DFT results

Within PET-OMat-S (machine-learned potential), YSc2Al2N5 in C2/m is found to have a formation energy of -1.5 eV/atom.